Computed values

[r²SCAN] Pd at the Σ19 (331)[1-10] symmetric tilt grain boundary in fcc Cu, substituting for Cu 3.3 Å from the boundary plane, one solute atom per 1.11 nm² (remark: this method missed its lab check): segregation energy from a substitutional site in bulk Cu (negative if bound) = -0.04 eV